Simulation summary

According to r2SCAN, In$_2$ZnCu$_2$S$_5$ (No. 8) (remark: without LO-TO splitting) has a highest Γ-point phonon frequency of 351 cm-1.

At the r²SCANh level, LaGeS$_3$ (No. 14) (remark: without LO-TO splitting) shows a highest Γ-point phonon frequency of 426 cm-1.

According to HSE06, lutetium pyrogermanate (No. 12) (remark: without LO-TO splitting) has a highest Γ-point phonon frequency of 993 cm-1.

According to HSE06, SrTa2O6 (Pnma) (remark: without LO-TO splitting) has a highest Γ-point phonon frequency of 926 cm-1.

At the HSE06 level, Zr$_7$Sr$_2$O$_{16}$ (No. 148) (remark: without LO-TO splitting) shows a highest Γ-point phonon frequency of 786 cm-1.

At the r²SCAN+U level, MoGd$_2$O$_6$ (No. 15) (remark: without LO-TO splitting) shows a highest Γ-point phonon frequency of 867 cm-1.

At the HSE06 level, PaSbO$_5$ (No. 15) (remark: without LO-TO splitting) shows a highest Γ-point phonon frequency of 853 cm-1.

According to HSE06, Hf$_2$ZnO$_5$ (No. 63) (remark: without LO-TO splitting) has a highest Γ-point phonon frequency of 736 cm-1.